When GeC (space group P-6m2) is calculated with HISS, the computed smallest direct gap is 2.882 eV.

When the (110) face of ZrTi2Nb2N5 (space group I4mm) (6.5 Å slab) is calculated with DFT-HSE06 (remark: doubtful: it includes the strain energy of another functional's geometry), the surface energy is 1.4 J/m².

We ran DFT-PBEsol on Ga3Al5As8 (space group Pmm2) and found that its computed widest gap near the Fermi level is 1.198 eV and its computed gap between filled and empty levels is 1.198 eV.

When Cs2AcBiTe4 (space group P2/m) is calculated with DFT-HSE06, the hole mass (harmonic mean over directions) is 0.601 m_e.

When the (11-20) face of CaZnSbH (space group R-3m) (8.6 Å slab) is calculated with HISS+SOC, the ionization potential is 4.7 eV.

When the (010) face of VCoGe (space group Pnma) (5.5 Å slab) is calculated with DFT-PBEsol, the work function is 4.7 eV.

When the (110) surface of LaInOSe2 (space group Aem2) (5.3 Å film) is calculated with HISS, the electron affinity is 3.0 eV.

When the (001) face of HfNbAg (space group P4/nmm) (9.6 Å slab) is calculated with PET-OMat-S (machine-learned potential), the surface energy is 2.8 J/m².

We ran HSE06+D3(BJ) on As substituting for S (site 2 of 7) in TiSn3S7Te (space group P3m1) (1/21 substitution) and found that its substitution energy is 2.2 eV.

When a (001)-cut slab of CaCrO3 (roughly 8 Å in thickness, outermost O sites occupied by Se) is calculated with PBEsol+DMFT, the computed band gap is 0.0 eV.

When MnCo2Sn (space group Fm-3m) is calculated with DFT-r2SCAN, the density of states within about 0.4 eV of the Fermi level is 0.560 states/eV per atom and the largest spin moment on one atom is 3.465 μB. In the lab, it shows an ordered moment of 3.6 μB (L2_1, for Mn).

When a nanosheet of HfSe2 (hafnium(IV) selenide) (space group R-3m) (4 monolayers) is calculated with HSE06+D3, the ionization potential is 6.1 eV.